Calculated properties

ZrB₂ (zirconium diboride) (No. 191), Y diffusing by the vacancy mechanism, on the Zr sublattice, in a pair with one Zr vacancy | DFT (r2SCAN) | Bader charge on Y at the saddle point 1.59 e | local magnetic moment on Y in the transition state 0 μ_B | relaxation volume at the saddle point 7.1 Å^3 | d_min(Y-B) at the TS 2.56 Å | d_min(Y-Zr) at the TS 3.13 Å
BAs (boron arsenide) (No. 216), Y_B at the (111) CTB, rotational twin, charge state 0 | r²SCAN (VASP) | yttrium Bader net charge at the nearest site to the fault plane 1.6 e | distance from Y on the site closest to the fault plane to its nearest As neighbor 2.496 Å | off-site shift Δr(Y) at the site closest to the fault 1.09 Å | net atomic charge of Y from Bader analysis, far from the fault 1.6 e | distance from Y to its nearest As neighbor in the bulk-like region far from the fault 2.500 Å | Y off-site displacement (far from the fault plane) 1.02 Å
cubic yttrium oxide (No. 206), V_O-V_Y pair, net charge -3, on the yttrium lattice site with 6 Y–O bonds of 2.28 Å | DFT (r2SCAN) (remark: the vacancy's electrons may be shared out unevenly) | Bader atomic charge at a single Y site (distance to defect centre: 3.5 Å) 2.19 e | Bader atomic charge at a single O site (distance to defect centre: 3.6 Å) -1.50 e | Bader atomic charge at a single O site (distance to defect centre: 3.7 Å) -1.48 e | Bader atomic charge at a single Y site (distance to defect centre: 3.7 Å) 2.19 e | Bader charge on a single O atom at 3.8 Å from the defect centre, the lower of 2 distinct values there -1.49 e | q_Bader(O) for one atom 3.8 Å from the defect center (higher of 2 distinct values at this distance) -1.42 e